Mn2AlGe (I4mm) (+2% uniaxial strain along [110]) was studied in r²SCAN (remark: without LO-TO splitting), where its maximum zone-center phonon frequency (no LO-TO splitting) equals 435 cm^-1. Within HSE06, tetragonal Au$_2$ZrSr (P4/mmm) (remark: without LO-TO splitting) is found to have a maximum zone-center phonon frequency (no LO-TO splitting) of 150 cm^-1. Within PET-MAD-S 1.6 (machine-learned potential), tetragonal Zn$_4$Au (I4/mmm) (remark: without LO-TO splitting) is found to have a maximum zone-center phonon frequency (no LO-TO splitting) of 185 cm^-1. Within PBEsol, trigonal CMo$_2$ (P$\bar{3}$m1) (remark: without LO-TO splitting) is found to have a maximum zone-center phonon frequency (no LO-TO splitting) of 627 cm^-1.